Simulation summary

Calculations on stepped Ru(10$\bar{1}$5) with one Ru atom at a depth of 0.8 Å replaced by Mg with r2SCAN+rVV10 on rescaled rev-vdW-DF2 geometries (remark: the same calculation in rev-vdW-DF2 missed its lab check on pure metals) yield a substitutional formation energy E$_{form}$ (Mg supplied by solid magnesium, Ru removed to solid ruthenium) of -0.90 eV and a segregation energy ΔE$_{seg}$ referenced to a like site 3.9 Å beneath the surface (negative values favour this site) of -1.38 eV.

With BEEF-vdW on rescaled rev-vdW-DF2 geometries, we obtain for one magnesium atom incorporated on the silicon sublattice of TiSi at 5.0 Å below the Si/Ti-terminated (210) face (axes b < c < a) (remark: the same calculation in rev-vdW-DF2 missed its lab check on pure metals) a substitutional formation energy E$_{form}$ (Mg supplied by solid magnesium, Si removed to solid silicon) of 2.67 eV.

With RPBE on r2SCAN geometries, we obtain for Ge on Ta's site in amorphous Ta39Al14N47 (mean over sites) (remark: not checked against measurements; a learned potential made the glass) a substitution energy with bulk Ge and bulk Ta as reference states of 2.28 eV.

Calculations on In substituting for one Si atom in the top layer of Si/Ti-terminated Ti$_5$Si$_3$(0001) (In relaxes off the site) with BEEF-vdW on rescaled rev-vdW-DF2 geometries (remark: the same calculation in rev-vdW-DF2 missed its lab check on pure metals) yield an E$_{form}$(In_Si) with respect to InH$_3$(g) − 3/2 H$_2$(g) and solid Si of -0.91 eV.

With RPBE on rescaled rev-vdW-DF2 geometries, we obtain for substitutional Pd replacing one Si atom in the outermost plane of the Si-terminated hexagonal MoSi$_2$(10$\bar{1}$1) surface (remark: the same calculation in rev-vdW-DF2 missed its lab check on pure metals) a substitutional formation energy E$_{form}$ (Pd supplied by solid palladium, Si removed to solid silicon) of 0.29 eV and a segregation energy ΔE$_{seg}$ referenced to a like site 4.5 Å beneath the surface (negative values favour this site) of -1.10 eV.

Calculations on tungsten replacing one titanium atom 1.3 Å below the silicon-terminated (021) face of C49-TiSi$_2$ (axes a < c < b) with r2SCAN+rVV10 on rescaled rev-vdW-DF2 geometries (remark: the same calculation in rev-vdW-DF2 missed its lab check on pure metals; the real surface would probably be partly covered by its own adatoms) yield a substitutional formation energy E$_{form}$ (W supplied by solid tungsten, Ti removed to solid titanium) of 1.39 eV and a segregation energy ΔE$_{seg}$ referenced to a like site 4.5 Å beneath the surface (negative values favour this site) of -0.22 eV.

With PBEsol on r2SCAN geometries, we obtain for K on Zr's site in amorphous Cu50Zr50 (mean over sites) (remark: not checked against measurements; a learned potential made the glass; only 1 site gave a value) a substitution energy with bulk K and bulk Zr as reference states of 3.37 eV.

Calculations on Al-terminated Al$_3$Ta(110) with one Ta atom 1.3 Å below the surface replaced by Ir with r2SCAN+rVV10 on rescaled rev-vdW-DF2 geometries (remark: the same calculation in rev-vdW-DF2 missed its lab check on pure metals) yield a substitutional formation energy E$_{form}$ (Ir supplied by solid iridium, Ta removed to solid tantalum) of 0.02 eV and a segregation energy ΔE$_{seg}$ referenced to a like site 4.0 Å beneath the surface (negative values favour this site) of 0.06 eV.

With PBEsol on r2SCAN geometries, we obtain for Bi at an Ti site in a-TiN (mean over sites) (remark: not checked against measurements; a learned potential made the glass) a substitution energy with bulk Bi and bulk Ti as reference states of 5.76 eV.

Calculations on Ti substituting for one Co atom in the top layer of Co/Si-terminated CoSi$_2$(110) with r2SCAN+rVV10 on rescaled rev-vdW-DF2 geometries (remark: the same calculation in rev-vdW-DF2 missed its lab check on pure metals) yield a substitution energy of Ti for Co relative to solid Ti and ferromagnetic bulk Co of 0.05 eV.

Calculations on Ir in place of one Mo atom 1.4 Å below the Mo(100) surface with rev-vdW-DF2 (remark: this method missed its lab check on pure metals) yield a substitutional formation energy E$_{form}$ (Ir supplied by solid iridium, Mo removed to solid molybdenum) of 0.20 eV and a segregation energy ΔE$_{seg}$ referenced to a like site 4.6 Å beneath the surface (negative values favour this site) of 0.14 eV.

With PBEsol on r2SCAN geometries, we obtain for Sb at an Nb site in a-Ni$_{60}$Nb$_{40}$ (mean over sites) (remark: not checked against measurements; a learned potential made the glass; only 2 sites gave a value) a substitution energy with bulk Sb and bulk Nb as reference states of -0.10 eV.

With RPBE on rescaled rev-vdW-DF2 geometries, we obtain for Ru_Al in NiAl(100) (Al-terminated, top-plane site) (remark: the same calculation in rev-vdW-DF2 missed its lab check on pure metals; the clean slab may be magnetic) a substitutional formation energy E$_{form}$ (Ru supplied by solid ruthenium, Al removed to solid aluminum) of 0.73 eV.

With RPBE on rescaled rev-vdW-DF2 geometries, we obtain for Pd in place of one Zr atom 4.6 Å below the Si-terminated ZrSi2(021) surface (axes c < a < b) (remark: the same calculation in rev-vdW-DF2 missed its lab check on pure metals) a substitutional formation energy E$_{form}$ (Pd supplied by solid palladium, Zr removed to solid zirconium) of 2.76 eV.

Calculations on Nb at an Ti site in a-TiB$_2$ (mean over sites) with RPBE on r2SCAN geometries (remark: not checked against measurements; a learned potential made the glass) yield a substitution energy with bulk Nb and bulk Ti as reference states of 0.47 eV.

With RPBE on rescaled rev-vdW-DF2 geometries, we obtain for Rh in place of one Co atom 4.1 Å below the Al/Co-terminated CoAl(110) surface (remark: the same calculation in rev-vdW-DF2 missed its lab check on pure metals) a substitution energy of Rh for Co relative to solid Rh and ferromagnetic bulk Co of -0.83 eV.

With r2SCAN+rVV10 on rescaled rev-vdW-DF2 geometries, we obtain for Br in place of one Ru atom 2.1 Å below the Al/Ru-terminated RuAl(110) surface (remark: the same calculation in rev-vdW-DF2 missed its lab check on pure metals; the slab may have a lower magnetic state) a Br-for-Ru substitutional energy with μ(Br) = E(HBr, gas) − ½E(H$_2$, gas) and μ(Ru) = E(solid Ru) per atom of 3.53 eV and a segregation energy ΔE$_{seg}$ referenced to a like site 4.2 Å beneath the surface (negative values favour this site) of -0.30 eV.

Calculations on Pd on Ti's site in amorphous Ti38B25N37 (mean over sites) with RPBE on r2SCAN geometries (remark: not checked against measurements; a learned potential made the glass) yield a substitution energy with bulk Pd and bulk Ti as reference states of 2.60 eV.

Calculations on Ir in place of one Si atom 1.4 Å below the Si-terminated NiSi2(111) surface with RPBE on rescaled rev-vdW-DF2 geometries (remark: the same calculation in rev-vdW-DF2 missed its lab check on pure metals) yield a substitutional formation energy E$_{form}$ (Ir supplied by solid iridium, Si removed to solid silicon) of 0.08 eV and a segregation energy ΔE$_{seg}$ referenced to a like site 4.6 Å beneath the surface (negative values favour this site) of 0.20 eV.

With RPBE on r2SCAN geometries, we obtain for Li at an W site in a-W$_2$C (mean over sites) (remark: not checked against measurements; a learned potential made the glass) a substitution energy with bulk Li and bulk W as reference states of -0.19 eV.

Calculations on V on Zr's site in amorphous Ru50Zr50 (mean over sites) with PBEsol on r2SCAN geometries (remark: not checked against measurements; a learned potential made the glass; only 1 site gave a value) yield a substitution energy with bulk V and bulk Zr as reference states of 1.22 eV.

With rev-vdW-DF2, we obtain for H in place of one Co atom 1.9 Å below the ferromagnetic Co(0001) surface (H sits at the side of the vacancy, whose formation is included) (remark: this method missed its lab check on pure metals) a substitutional formation energy of H on the Co site relative to ½ H$_2$(g) and ferromagnetic bulk Co of 1.82 eV and a segregation energy ΔE$_{seg}$ referenced to a like site 4.0 Å beneath the surface (negative values favour this site) of -0.02 eV.

With r²SCAN, we obtain for Be on W's site in amorphous W36Si14N50 (mean over sites) (remark: not checked against measurements; a learned potential made the glass) a substitution energy with bulk Be and bulk W as reference states of -1.08 eV.

Calculations on one antimony atom incorporated on the silicon sublattice of NiSi at 3.3 Å below the Ni/Si-terminated (010) face (axes b < a < c) with RPBE on rescaled rev-vdW-DF2 geometries (remark: the same calculation in rev-vdW-DF2 missed its lab check on pure metals) yield an E$_{form}$(Sb_Si) with respect to SbH$_3$(g) − 3/2 H$_2$(g) and solid Si of 0.46 eV and a segregation energy ΔE$_{seg}$ referenced to a like site 5.0 Å beneath the surface (negative values favour this site) of -0.09 eV.

With r2SCAN+rVV10 on rescaled rev-vdW-DF2 geometries, we obtain for a substitutional Nb impurity at a lattice site 3.7 Å beneath the (110) surface of Cu (remark: the same calculation in rev-vdW-DF2 missed its lab check on pure metals) a substitutional formation energy E$_{form}$ (Nb supplied by solid niobium, Cu removed to solid copper) of 1.32 eV.

Calculations on Ga at an W site in a-Ta$_{40}$W$_{35}$Si$_{25}$ (mean over sites) with r²SCAN (remark: not checked against measurements; a learned potential made the glass; only 2 sites gave a value) yield a substitution energy with bulk Ga and bulk W as reference states of 0.09 eV.

With BEEF-vdW on rescaled rev-vdW-DF2 geometries, we obtain for a substitutional Nb impurity at a lattice site 5.2 Å beneath the (110) surface of Rh (remark: the same calculation in rev-vdW-DF2 missed its lab check on pure metals) a substitutional formation energy E$_{form}$ (Nb supplied by solid niobium, Rh removed to solid rhodium) of -1.90 eV.

Calculations on Ni in place of one N atom in the top plane of the N-terminated ε-TaN(10-11) surface with BEEF-vdW on rescaled rev-vdW-DF2 geometries (remark: the same calculation in rev-vdW-DF2 missed its lab check on pure metals) yield a substitution energy (Ni taken from ferromagnetic solid Ni, N returned to gaseous NH3 minus 3/2 H2) of 1.99 eV and a segregation energy ΔE$_{seg}$ referenced to a like site 4.8 Å beneath the surface (negative values favour this site) of -3.37 eV.

Calculations on P at an Ru site in a-Ru$_{72}$B$_{28}$ (mean over sites) with RPBE on r2SCAN geometries (remark: not checked against measurements; a learned potential made the glass) yield a substitution energy with bulk P and bulk Ru as reference states of -0.33 eV.

With PBEsol on r2SCAN geometries, we obtain for Ag at an Pd site in a-Pd$_{80}$Si$_{20}$ (mean over sites) (remark: not checked against measurements; a learned potential made the glass) a substitution energy with bulk Ag and bulk Pd as reference states of 0.55 eV.

With r2SCAN+rVV10 on rescaled rev-vdW-DF2 geometries, we obtain for one niobium atom incorporated on the cobalt sublattice of CoSi at 0.1 Å below the Co/Si-terminated (100) face (remark: the same calculation in rev-vdW-DF2 missed its lab check on pure metals; the slab may have a lower magnetic state; the clean slab may be magnetic) a substitution energy of Nb for Co relative to solid Nb and ferromagnetic bulk Co of 0.77 eV.

With rev-vdW-DF2, we obtain for Si-terminated TaSi$_2$(10$\bar{1}$2) with one Ta atom 4.2 Å below the surface replaced by Zr (remark: this method missed its lab check on pure metals) a substitutional formation energy E$_{form}$ (Zr supplied by solid zirconium, Ta removed to solid tantalum) of -0.13 eV.